First-principles data

Within HSE, monoclinic (H$_3$O)Ga(H$_5$O$_2$)F$_5$·2H$_2$O (Pc) is found to have a calculated electronic band gap of 7.75 eV. Within r2SCAN+U, rhombohedral Ni$_2$CoFe$_3$(PO$_4$)$_6$ (R3) is found to have an average Ni Bader charge of 1.47 e, an average Co Bader charge of 1.89 e, an average Fe Bader charge of 2.07 e, an average P Bader charge of 3.90 e and an average O Bader charge of -1.44 e. trigonal intermetallic WRe$_3$Be$_8$ (P3m1) was studied in r²SCAN, where its calculated E$_g$^SOC equals 0.00 eV. Within r2SCAN+rVV10, triclinic C$_{40}$H$_{24}$S$_2$ (P$\bar{1}$) is found to have an average Bader volume of C of 10.9 Å3, an average Bader volume of H of 6.7 Å3 and an average Bader volume of S of 23.5 Å3. monoclinic iron platinum antimonide (FePtSb$_6$) (C2/m) was studied in r2SCAN+rVV10, where its atomic volume equals 24.4 Å³ per atom. orthorhombic intermetallic Mg$_6$NiPt$_5$ (Cmmm) was studied in r²SCAN, where its ΔE$_f$ equals -0.78 eV atom⁻¹. Within r²SCAN, Rb3Li2HgF8 (P-3m1) is found to have a ħω_p of 0.59 eV, a √⟨v_F²⟩ of 0.62 ×10⁵ m/s, a ρλ of 95.0 ×10⁻¹⁶ Ω m², a plasma frequency along the direction where it is lowest of 0.30 eV, a max. plasma freq. of 0.69 eV and a ρ$_{0λ}$ along the best axis of 72.5 ×10⁻¹⁶ Ω m². monoclinic bismuth ruthenium oxide (BiRuO$_4$) (P2$_1$/c) was studied in r²SCAN, where its 6s orbital population per Bi atom (occupied states) equals 1.8, its Bi 6s-band center vs. VBM (occupied states) equals -8.64 eV, its 6p orbital population per Bi atom (occupied states) equals 1.2, its Bi 6p-band center vs. VBM (occupied states) equals -4.46 eV, its 4d orbital population per Ru atom (occupied states) equals 5.6 and its Ru 4d-band center vs. VBM (occupied states) equals -4.35 eV. Within r²SCAN, tetragonal rhodium copper antimonide (Rh$_4$Cu$_3$Sb) (I4/mmm) is found to have a 4d-projected local density of states at the Fermi level per eV per rhodium atom of 1.53, a 3d-projected local density of states at the Fermi level per eV per copper atom of 0.62, a 5s-projected local density of states at the Fermi level per eV per antimony atom of 0.029 and a 5p-projected local density of states at the Fermi level per eV per antimony atom of 0.13. Within HSE, orthorhombic calcium aluminum antimonide (Ca$_{11}$AlSb$_9$) (Iba2) is found to have a calculated electronic band gap of 1.46 eV. Within r2SCAN+rVV10, monoclinic La$_6$AsP$_3$Se$_2$ (C2/m) is found to have a bulk resistivity times mean free path along the axis where the product is largest of 27.2 ×10⁻¹⁶ Ω m². CeRu2CP (Cmcm) was studied in r²SCAN, where its ΔE$_f$ equals -0.74 eV atom⁻¹. monoclinic Ni$_3$BAs (C2/m) was studied in r²SCAN, where its average Bader volume of Ni equals 10.7 Å3, its average Bader volume of B equals 6.7 Å3 and its average Bader volume of As equals 15.5 Å3. Within r²SCAN, monoclinic intermetallic Co$_2$Ni$_3$Rh$_2$ (C2/m) is found to have an atomic volume of 11.8 Å³ per atom. Within r²SCAN, triclinic SrSc$_2$(SeO$_3$)$_4$ (P$\bar{1}$) is found to have an average Sr Bader charge of 1.73 e, an average Sc Bader charge of 2.17 e, an average Se Bader charge of 2.09 e and an average O Bader charge of -1.20 e. Within r²SCAN, monoclinic intermetallic Ba$_8$RhAg$_2$Au (P2/m) is found to have an average Ba Bader charge of 0.88 e, an average Rh Bader charge of -2.07 e, an average Ag Bader charge of -1.60 e and an average Au Bader charge of -1.76 e. Within r²SCAN, hexagonal titanium zinc tin nitride (Ti$_4$ZnSnN$_2$) (P$\bar{6}$m2) is found to have an imaginary part of the interband dielectric function at 3 eV of 12 and an imaginary part of the interband dielectric function at 5 eV of 12. Within r2SCAN+rVV10, Ni2PdSe6 (C2/m) is found to have a bulk resistivity times mean free path along the axis where the product is largest of 19.5 ×10⁻¹⁶ Ω m². Within r²SCAN, tetragonal intermetallic Fe$_4$Pd$_{15}$Ag (P4/mmm) is found to have a 3d-projected local density of states at the Fermi level per eV per iron atom of 0.36, a 4d-projected local density of states at the Fermi level per eV per palladium atom of 0.58 and a 4d-projected local density of states at the Fermi level per eV per silver atom of 0.10. Cs2CuU3O12 (R-3m) was studied in r²SCAN, where its ΔE$_f$ equals -2.60 eV atom⁻¹. monoclinic indium gallium telluride (InGa$_2$Te$_3$) (C2/m) was studied in r2SCAN+rVV10, where its modulus of elasticity in shear equals 13.3 GPa, its Young's modulus of elasticity equals 33.2 GPa, its Poisson's coefficient ν equals 0.25, its density equals 5.48 g/cc, its inverse volume compressibility equals 19.0 GPa and its universal anisotropy index A^U equals 3.0. Within r²SCAN, rhombohedral ordered AgGa$_{0.5}$Al$_{0.5}$ (R3m) is found to have a 400–700 nm absorption cross section per volume of a sphere in water in the small-particle limit of 8.7 μm²/μm³ and a 700–1350 nm absorption cross section per volume of a sphere in water in the small-particle limit of 2.6 μm²/μm³. orthorhombic Y$_2$PO (Pmmn) was studied in r²SCAN, where its 400–700 nm absorption cross section per volume of a sphere in water in the small-particle limit equals 11 μm²/μm³ and its 700–1350 nm absorption cross section per volume of a sphere in water in the small-particle limit equals 10 μm²/μm³. tetragonal intermetallic Y$_2$CoRh (P4/mmm) was studied in r²SCAN, where its ħω_p equals 1.90 eV, its √⟨v_F²⟩ equals 4.00 ×10⁵ m/s, its ρλ equals 60.6 ×10⁻¹⁶ Ω m², its plasma frequency along the direction where it is lowest equals 1.55 eV, its max. plasma freq. equals 2.44 eV and its ρ$_{0λ}$ along the best axis equals 39.0 ×10⁻¹⁶ Ω m².